{"compound": "HfPt3S8", "space_group": "P-3m1", "method": "RPA@r²SCAN", "heat of formation [eV per atom]": -0.8}
{"compound": "NaIn2GaF6", "space_group": "Fm-3m", "method": "MS1", "heat of formation [eV per atom]": -2.2}
{"compound": "NaGeAs", "space_group": "P3m1", "method": "GGA-PBEsol", "heat of formation [eV per atom]": -0.3}
{"compound": "η-AuSn4", "space_group": "Ccce", "method": "r²SCAN", "heat of formation [eV per atom]": 0.0, "expt.": "AuSn4 (phase not stated): formation enthalpy = -9.25 kcal/mol (298.15 K)"}
{"compound": "AuBSe2", "space_group": "I-42d", "method": "SOGGA11", "heat of formation [eV per atom]": 0.2}
{"compound": "Li5Ag", "space_group": "P-62m", "method": "TPSS", "heat of formation [eV per atom]": -0.1}
{"compound": "TiZr5", "space_group": "C2/m", "method": "RPA@r²SCAN", "heat of formation [eV per atom]": 0.1}
{"compound": "SbGaS3", "space_group": "R3c", "method": "GGA-PBEsol", "heat of formation [eV per atom]": -0.4}
{"compound": "BaLaAl2Ge2", "space_group": "P-3m1", "method": "HSE", "remark": "doubtful: it includes the strain energy of another functional's geometry", "heat of formation [eV per atom]": -0.6}
{"compound": "CoNi2IrAl4", "space_group": "Pmmm", "method": "r²SCAN+rVV10", "heat of formation [eV per atom]": -0.7}
{"compound": "double perovskite Ba2ScNbO6", "method": "r²SCAN", "heat of formation [eV per atom]": -3.4}
{"compound": "CuAuSn", "space_group": "I4/mmm", "method": "r²SCAN", "heat of formation [eV per atom]": -0.1}
{"compound": "Mo2Cu3Ni", "space_group": "P-6m2", "method": "GGA-PBEsol", "heat of formation [eV per atom]": 0.3}
{"compound": "Mo2RuNi", "space_group": "Cmmm", "method": "GGA-PBEsol", "heat of formation [eV per atom]": 0.0}
{"compound": "Ba5Sb2OTe", "space_group": "P4/mmm", "method": "SevenNet-0 (machine-learned potential)", "heat of formation [eV per atom]": -1.6}
{"compound": "Hf3S5Se", "space_group": "Cm", "method": "r²SCAN+D3(BJ)", "heat of formation [eV per atom]": -1.8}
{"compound": "Rh4Sn7Pb", "space_group": "P-43m", "method": "r²SCAN", "heat of formation [eV per atom]": -0.4}
{"compound": "MoAlGe", "space_group": "P3212", "method": "MACE-MPA-0 (machine-learned potential)", "heat of formation [eV per atom]": -0.3}
{"compound": "Ni2AuAg", "space_group": "Fm-3m", "method": "GGA-PBEsol", "heat of formation [eV per atom]": 0.2}
{"compound": "Cu3Al", "space_group": "I4/mmm", "method": "rSCAN", "remark": "doubtful: it includes the strain energy of another functional's geometry", "heat of formation [eV per atom]": -0.2, "expt.": "Cu3Al (phase not stated): formation enthalpy = -16.8 kcal/mol (298 K)"}
{"compound": "MoNiGe", "space_group": "Imma", "method": "r²SCAN", "heat of formation [eV per atom]": -0.1}
{"compound": "LiRuPdIn", "space_group": "F-43m", "method": "HSE", "heat of formation [eV per atom]": -0.2}
{"compound": "CoPt3Si8", "space_group": "Pm-3m", "method": "LDA", "heat of formation [eV per atom]": -0.5}
{"compound": "BaSr3Pd", "space_group": "Pm-3m", "method": "HSE", "remark": "doubtful: it includes the strain energy of another functional's geometry", "heat of formation [eV per atom]": -0.3}
{"compound": "Al2Ga2P2AsSb", "space_group": "Pmm2", "method": "LDA", "remark": "doubtful: it includes the strain energy of another functional's geometry", "heat of formation [eV per atom]": -0.3}
{"compound": "HP3-silicon(IV) sulfide", "method": "HSE06+D3(BJ)", "remark": "doubtful: it includes the strain energy of another functional's geometry", "heat of formation [eV per atom]": -0.8, "expt.": "SiS2 (Ibam): formation enthalpy = -250.6 kJ/mol, or -0.8658 eV/atom (298 K)"}
{"compound": "Mo3N", "space_group": "P6322", "method": "PET-OMat-S (machine-learned potential)", "heat of formation [eV per atom]": -0.3}
{"compound": "KLa2TaS4O2", "space_group": "P-1", "method": "vdW-DF2", "heat of formation [eV per atom]": -2.4}
{"compound": "La3Bi2Se", "space_group": "Immm", "method": "r²SCAN", "heat of formation [eV per atom]": -1.6}
{"compound": "CaO2 (calcium dioxide)", "space_group": "Cmcm", "method": "MACE-MPA-0+D3(BJ) (machine-learned potential)", "heat of formation [eV per atom]": -2.2, "expt.": "CaO2 (I4/mmm): formation enthalpy = -157.5 kcal/mol"}
{"compound": "CaMgTe2", "space_group": "R-3m", "method": "GGA-PBEsol", "heat of formation [eV per atom]": -1.2}
{"compound": "Sr2Hg4AlInSi2", "space_group": "C2", "method": "PET-MAD-S 1.6 (machine-learned potential)", "heat of formation [eV per atom]": -0.3}